GeBiSb3S7 in P3m1, trigonal, at 0.5 gigapascals by rVV10 → volume change -1.230 %
ordered ZnSnP1.5As0.5 in C2, monoclinic, (010) biaxial strain, ε = +1% by PET-MAD-S 1.6 (machine-learned potential) → mean atomic volume 23.5 A^3/atom
ScBiO3 in Cc by PBE (remark: doubtful: it includes the strain energy of another functional's geometry) → heat of formation -2.33 eV per atom
Ba2ZrPbO6 in Fm-3m, cubic by HSEsol → calculated band gap 3.89 eV
Al12As9SbP2 in Pm, monoclinic, (010) biaxial strain, ε = +2.4% by CHGNet 0.3.0 (machine-learned potential) → mean atomic volume 23.8 A^3/atom
ZrTaWSi6 in P2, -1.5% uniaxial strain along [010] by PBEsol → a 4.774 Å, lattice parameter b 6.484 Å, c lattice constant 4.800 Å, density ρ 8.005 g/cc, average distance from each atom to its closest neighbor 2.533 Å, minimum first-shell distance around W 2.542 Å
TiMoGe2Si2 in F222, orthorhombic by r2SCAN → a 4.793 Å, lattice parameter b 8.511 Å, c lattice constant 8.590 Å, density ρ 6.544 g/cc, average distance from each atom to its closest neighbor 2.539 Å
In5ScN6 in Cm, monoclinic by rev-vdW-DF2 → CBM effective mass 0.09 m₀
1T-NbTe2 in P-3m1, +2.25% shear strain between [1-100] and [0001] by PBE+D3(BJ) → frequency of the lowest Γ-point optical mode (negative values denote imaginary frequencies) 110.6 1/cm
MoSe2, sheet by PBEsol (remark: without LO-TO splitting) → maximum zone-center phonon frequency (no LO-TO splitting) 356 1/cm
V6BC3 in Amm2, orthorhombic, at the lattice parameters of Nb6BC3 by r2SCAN → DOS within ~0.2 eV of EF 0.530 states/eV per atom
TiTaAl2 in P4/mmm by r²SCAN+rVV10 → mean atomic volume 16.2 A^3/atom